4H-carborundum (space group P6_3mc), H_i–Si_C pair, hexagonal C site, spin moment 0 μB in charge state +1 and 1 μB in charge state 0, metastable in charge state +1; HISS (remark: one charge is never the lowest (negative U); one vibration describes it poorly; from an extrapolated curve; such barriers missed their lab check, and real ones can be far lower); electron capture barrier Eb (classical, CCD, initial charge state q = +1): 0.04 eV; nonradiative electron capture barrier in the Marcus approximation, charge state +1 before capture: 0.00 eV; classical activation energy for hole capture at charge 0, from the CC diagram: 1.52 eV; Marcus barrier for hole capture in charge state 0: 0.17 eV
wurtzite aluminium nitride, Va_Al–C_N pair, total magnetization (μB): 1 for q = -1, 0 for q = -2; r²SCAN (remark: one charge is never the lowest (negative U); from an extrapolated curve; such barriers missed their lab check, and real ones can be far lower); classical activation energy for hole capture at charge -2, from the CC diagram: 1.50 eV
low quartz (silicon(IV) oxide), Va_O–Zr_Si pair, total magnetization (μB): 0 for q = 0, 1 for q = -1; r²SCAN (remark: such barriers missed their lab check, and real ones can be far lower); electron capture barrier Eb (classical, CCD, initial charge state q = 0): 0.02 eV; nonradiative electron capture barrier in the Marcus approximation, charge state 0 before capture: 0.02 eV
HfZrO4 (space group Pc), Al on Zr's site, net spin 1 μB at charge 0 and 0 μB at charge -1; r²SCAN (remark: the same atoms are lower as another defect; such barriers missed their lab check, and real ones can be far lower); electron capture barrier Eb (classical, CCD, initial charge state q = 0): 1.32 eV
monoclinic zirconium oxide (space group P2_1/c), Pt_Zr, total magnetization (μB): 0 for q = 0, 1 for q = -1; r²SCAN (remark: one charge is never the lowest (negative U); the host also self-traps holes; such barriers missed their lab check, and real ones can be far lower); classical activation energy for hole capture at charge -1, from the CC diagram: 0.42 eV; Marcus barrier for hole capture in charge state -1: 0.43 eV
monoclinic hafnium dioxide (space group P2_1/c), Li_i–Ti_Hf pair, total magnetization (μB): 1 for q = 0, 2 for q = -1; r²SCAN (remark: from an extrapolated curve; such barriers missed their lab check, and real ones can be far lower); electron capture barrier Eb (classical, CCD, initial charge state q = 0): 0.01 eV; nonradiative electron capture barrier in the Marcus approximation, charge state 0 before capture: 0.01 eV
diamond cubic Si (space group Fd-3m), Al on Si's site next to interstitial C, net spin 0 μB at charge +1 and 1 μB at charge 0, in a metastable form at charge +1; DD-r2SCAN (remark: the same atoms are lower as another defect; one charge would lose its carrier to a band; such barriers missed their lab check, and real ones can be far lower); classical activation energy for hole capture at charge 0, from the CC diagram: 0.13 eV; Marcus barrier for hole capture in charge state 0: 0.13 eV
bixbyite indium sesquioxide, N_i, M_tot = 1 μ_B at q = +4, M_tot = 0 μ_B at q = +3, metastable state at q = +3; r²SCAN (remark: the same atoms are lower as another defect; the carrier changes its orbital on the way; one charge would lose its carrier to a band; the host also self-traps holes; such barriers missed their lab check, and real ones can be far lower); classical activation energy for hole capture at charge +3, from the CC diagram: 0.61 eV